First-principles data

[r2SCAN meta-GGA] amorphous Ni59Co26Hf15 (remark: a learned potential made the glass; some cells are partly ordered): harmonic heat capacity (500 K) = 0.317 J/(g K), harmonic heat capacity (600 K) = 0.319 J/(g K)
[r²SCAN+rVV10] (TiO2)0.693(Nb2O5)0.242(La2O3)0.065 glass (remark: a learned potential made the glass): harmonic heat capacity (100 K) = 0.212 J/(g K), harmonic heat capacity (150 K) = 0.328 J/(g K), harmonic heat capacity (200 K) = 0.418 J/(g K), harmonic heat capacity (250 K) = 0.486 J/(g K), harmonic heat capacity (300 K) = 0.536 J/(g K), harmonic heat capacity (400 K) = 0.602 J/(g K)
[r²SCAN+rVV10] amorphous In87Ge13 oxide (remark: a learned potential made the glass): harmonic heat capacity (100 K) = 0.170 J/(g K), harmonic heat capacity (150 K) = 0.245 J/(g K), harmonic heat capacity (200 K) = 0.301 J/(g K), harmonic heat capacity (250 K) = 0.343 J/(g K), harmonic heat capacity (300 K) = 0.372 J/(g K), harmonic heat capacity (400 K) = 0.410 J/(g K)
[r²SCAN+rVV10] (Ta2O5)0.267(La2O3)0.26(HfO2)0.473 glass (remark: a learned potential made the glass): harmonic heat capacity (500 K) = 0.340 J/(g K), harmonic heat capacity (600 K) = 0.351 J/(g K)
[r²SCAN+rVV10] Ge12As30Te26S32 glass (at.%) (remark: a learned potential made the glass): harmonic heat capacity (100 K) = 0.216 J/(g K), harmonic heat capacity (150 K) = 0.262 J/(g K), harmonic heat capacity (200 K) = 0.288 J/(g K), harmonic heat capacity (250 K) = 0.302 J/(g K), harmonic heat capacity (300 K) = 0.311 J/(g K), harmonic heat capacity (400 K) = 0.320 J/(g K)
[r²SCAN+rVV10] (HfO2)0.57(BaO)0.43 glass (remark: a learned potential made the glass): harmonic heat capacity (100 K) = 0.142 J/(g K), harmonic heat capacity (150 K) = 0.194 J/(g K), harmonic heat capacity (200 K) = 0.232 J/(g K), harmonic heat capacity (250 K) = 0.260 J/(g K), harmonic heat capacity (300 K) = 0.279 J/(g K), harmonic heat capacity (400 K) = 0.303 J/(g K)
[r²SCAN+rVV10] amorphous Sb22Ge14Se64 (remark: a learned potential made the glass): harmonic heat capacity (100 K) = 0.205 J/(g K), harmonic heat capacity (150 K) = 0.241 J/(g K), harmonic heat capacity (200 K) = 0.258 J/(g K), harmonic heat capacity (250 K) = 0.267 J/(g K), harmonic heat capacity (300 K) = 0.272 J/(g K), harmonic heat capacity (400 K) = 0.277 J/(g K)
[r²SCAN+rVV10] amorphous Si89Ba11 oxide (remark: a learned potential made the glass): harmonic heat capacity (100 K) = 0.241 J/(g K), harmonic heat capacity (150 K) = 0.363 J/(g K), harmonic heat capacity (200 K) = 0.466 J/(g K), harmonic heat capacity (250 K) = 0.552 J/(g K), harmonic heat capacity (300 K) = 0.625 J/(g K), harmonic heat capacity (400 K) = 0.736 J/(g K)
[r²SCAN+rVV10] amorphous Ge45Ga16Se39 (remark: a learned potential made the glass): harmonic heat capacity (500 K) = 0.327 J/(g K), harmonic heat capacity (600 K) = 0.329 J/(g K)
[r²SCAN+rVV10] Ge14Sb37S49 glass (at.%) (remark: a learned potential made the glass): harmonic heat capacity (500 K) = 0.342 J/(g K), harmonic heat capacity (600 K) = 0.345 J/(g K)
[r²SCAN+rVV10] Ge39Sb28Te13Se20 glass (at.%) (remark: a learned potential made the glass): harmonic heat capacity (500 K) = 0.259 J/(g K), harmonic heat capacity (600 K) = 0.260 J/(g K)
[r²SCAN+rVV10] (B2O3)0.22(GeO2)0.415(SiO2)0.366 glass (remark: a learned potential made the glass): harmonic heat capacity (500 K) = 0.829 J/(g K), harmonic heat capacity (600 K) = 0.883 J/(g K)
[r2SCAN meta-GGA] amorphous Fe66Si20B14 (remark: a learned potential made the glass): harmonic heat capacity (100 K) = 0.241 J/(g K), harmonic heat capacity (150 K) = 0.350 J/(g K), harmonic heat capacity (200 K) = 0.417 J/(g K), harmonic heat capacity (250 K) = 0.459 J/(g K), harmonic heat capacity (300 K) = 0.486 J/(g K), harmonic heat capacity (400 K) = 0.517 J/(g K)
[r²SCAN+rVV10] Si0.95Y0.05O0.439N1.024 glass (remark: a learned potential made the glass): harmonic heat capacity (500 K) = 0.910 J/(g K), harmonic heat capacity (600 K) = 0.975 J/(g K)
[r²SCAN+rVV10] Si39Te11Se50 glass (at.%) (remark: a learned potential made the glass): harmonic heat capacity (100 K) = 0.214 J/(g K), harmonic heat capacity (150 K) = 0.269 J/(g K), harmonic heat capacity (200 K) = 0.305 J/(g K), harmonic heat capacity (250 K) = 0.328 J/(g K), harmonic heat capacity (300 K) = 0.343 J/(g K), harmonic heat capacity (400 K) = 0.360 J/(g K)
[r²SCAN+rVV10] As5Te45Se50 glass (at.%) (remark: a learned potential made the glass): harmonic heat capacity (100 K) = 0.197 J/(g K), harmonic heat capacity (150 K) = 0.221 J/(g K), harmonic heat capacity (200 K) = 0.232 J/(g K), harmonic heat capacity (250 K) = 0.237 J/(g K), harmonic heat capacity (300 K) = 0.240 J/(g K), harmonic heat capacity (400 K) = 0.243 J/(g K)
[r²SCAN+rVV10] amorphous Si94Zr6 oxynitride with 93% N (remark: a learned potential made the glass): harmonic heat capacity (100 K) = 0.153 J/(g K), harmonic heat capacity (150 K) = 0.293 J/(g K), harmonic heat capacity (200 K) = 0.426 J/(g K), harmonic heat capacity (250 K) = 0.543 J/(g K), harmonic heat capacity (300 K) = 0.643 J/(g K), harmonic heat capacity (400 K) = 0.792 J/(g K)
[r²SCAN+rVV10] amorphous Ge45As6Se49 (remark: a learned potential made the glass): harmonic heat capacity (100 K) = 0.226 J/(g K), harmonic heat capacity (150 K) = 0.271 J/(g K), harmonic heat capacity (200 K) = 0.293 J/(g K), harmonic heat capacity (250 K) = 0.305 J/(g K), harmonic heat capacity (300 K) = 0.312 J/(g K), harmonic heat capacity (400 K) = 0.319 J/(g K)
[r²SCAN+rVV10] Si65N35 glass (at.%, ρ = 2.403 g/cm³) (remark: a learned potential made the glass): harmonic heat capacity (500 K) = 0.909 J/(g K), harmonic heat capacity (600 K) = 0.953 J/(g K)
[r²SCAN+rVV10] amorphous Sb27Se38Te35 (remark: a learned potential made the glass): harmonic heat capacity (100 K) = 0.188 J/(g K), harmonic heat capacity (150 K) = 0.209 J/(g K), harmonic heat capacity (200 K) = 0.218 J/(g K), harmonic heat capacity (250 K) = 0.223 J/(g K), harmonic heat capacity (300 K) = 0.226 J/(g K), harmonic heat capacity (400 K) = 0.228 J/(g K)
[r²SCAN+rVV10] Si0.74Al0.26O0.994N0.584 glass (remark: a learned potential made the glass): harmonic heat capacity (100 K) = 0.209 J/(g K), harmonic heat capacity (150 K) = 0.367 J/(g K), harmonic heat capacity (200 K) = 0.507 J/(g K), harmonic heat capacity (250 K) = 0.627 J/(g K), harmonic heat capacity (300 K) = 0.727 J/(g K), harmonic heat capacity (400 K) = 0.876 J/(g K)
[r²SCAN+rVV10] (HfO2)0.627(SiO2)0.292(Al2O3)0.081 glass (remark: a learned potential made the glass): harmonic heat capacity (500 K) = 0.427 J/(g K), harmonic heat capacity (600 K) = 0.446 J/(g K)
[r²SCAN+rVV10] Si0.93Al0.07O0.824N0.761 glass (remark: a learned potential made the glass): harmonic heat capacity (500 K) = 0.965 J/(g K), harmonic heat capacity (600 K) = 1.03 J/(g K)
[r²SCAN+rVV10] (ZnO)0.434(SnO2)0.423(In2O3)0.143 glass (remark: a learned potential made the glass): harmonic heat capacity (100 K) = 0.180 J/(g K), harmonic heat capacity (150 K) = 0.261 J/(g K), harmonic heat capacity (200 K) = 0.323 J/(g K), harmonic heat capacity (250 K) = 0.368 J/(g K), harmonic heat capacity (300 K) = 0.401 J/(g K), harmonic heat capacity (400 K) = 0.442 J/(g K)